With r2SCAN, we obtain for P₂O₅ in I4̄ a magnetic moment per atom of 0.0 μ_B/atom.
Calculations on CuCoB₂O₅ in P4₂/mcm with r2SCAN+U yield a magnetic moment per atom of 0.2 μ_B/atom.
Calculations on the chromium tungsten oxide Cr₂WO₆ in P321 with r2SCAN+U yield a magnetic moment per atom of 0.7 μ_B/atom.
With r2SCAN+rVV10, we obtain for the platinum iridium bromide PtIrBr₇ in C222 a magnetic moment per atom of 0.0 μ_B/atom.
Calculations on NH₄CuF₃ in Fdd2 with r2SCAN+U yield a magnetic moment per atom of 0.0 μ_B/atom.
With HSE06, we obtain for the scandium gallium titanium oxide Sc₂GaTiO₆ in Pna2₁ (remark: the magnetic order is undecided) a magnetic moment per atom of 0.1 μ_B/atom.
With r2SCAN+U, we obtain for the titanium oxide Ti₃O₅ in C2 a magnetic moment per atom of 0.0 μ_B/atom.
Calculations on the vanadium molybdenum sulfide V₂MoS₆ in P3m1 with r2SCAN+rVV10 (remark: the magnetic order is undecided) yield a magnetic moment per atom of 0.2 μ_B/atom.